Computed values

crystal, space group, case, functional, remark, result
tetragonal LaPd₂Al₄Si, "P4/nmm, No. 129", "silicon-site copper, 1 in 4", HSE06 hybrid DFT, doubtful, ΔE_sub 1.30 eV
In3Te4, R-3m, "Bi substituting for In (site 1 of 2), 1 in 12", DFT-LDA, doubtful: it includes the strain energy of another functional's geometry, ΔE_sub 0.48 eV
hexagonal Mo₂AlN, "P6₃/mmc, No. 194", "neutral nitrogen vacancy defect, 32-atom cell, from the pure elements", DFT (PBEsol), -, formation energy E_f 0.57 eV
rhombohedral Ni₂CuAl₄, "R3m, No. 160", -, DFT-LDA, -, electronic density of states near the Fermi level (within about 0.2 eV) 0.446 states/eV per atom
tetragonal ordered Ge₀.₆Si₀.₄ (001) surface, "I4₁/amd, No. 141", "7.0 Å film, hydrogen-capped", DFT (PBEsol), -, CBM depth below vacuum 3.36 eV
rhombohedral ZnHfO₃, "R3c, No. 161", -, r2SCAN meta-GGA, -, conduction-band effective mass 0.41 m_0
TaPt, Pmma, "Fe substituting for Pt, 1 in 16", r2SCAN meta-GGA, -, electronic density of states near the Fermi level (within about 0.4 eV) 0.725 states/eV per atom
orthorhombic GaAl₂PAs₂ (100) surface, "Immm, No. 71", 7.2 Å film, r2SCAN meta-GGA, -, average nearest-neighbour interatomic distance 2.402 Å; vertical distance between the film's topmost and bottommost nuclei 6.232 Å; separation of the closest pair of atoms 2.328 Å
tetragonal RhAuCu₂, "P4/mmm, No. 123", -, PET-OMAD-S (machine-learned potential), -, elastic modulus C44 82.33 GPa; Poisson's ratio (Hill) 0.345; polycrystalline longitudinal sound velocity 4.404 km/s; transverse wave speed c_T in a polycrystalline solid 2.142 km/s; Debye temperature derived from elastic moduli 302.1 K
CdSe, Fm-3m, "Bi substituting for Se, 1 in 16", r2SCAN meta-GGA, -, ΔE_sub 2.60 eV
monoclinic Ca₂Cu₃Ga₂, "C2/m, No. 12", "gallium-site tin, 1 in 8", DFT (PBEsol), -, ΔE_sub 0.07 eV
tetragonal Ta₃Mo₅, "I4mm, No. 107", -, EAM (force field), without LO-TO splitting, top zone-centre optical mode 258 cm-1